First-principles data

| Formula | Space group | System | Method | Remark | ¹⁷O principal hyperfine coupling constant (smallest in magnitude) [MHz] | Principal component of A(¹⁷O) with the second-largest magnitude [MHz] | Principal component of A(¹⁷O) with the largest absolute value [MHz] | A$_{iso}$^core(¹⁷O) [MHz] |
|---|---|---|---|---|---|---|---|---|
| alpha-quartz SiO2 | P3221 | Hf on Si's site next to a vacancy of O, charge +1, spin 1/2, about C1 symmetry, nucleus: O with 2 Si at 1.59 to 1.64 Å, 1.59 Å from the atom with the most spin | HSE06 | this charge is never the stable one | -42.6 | -43.1 | -72.2 | 6.96 |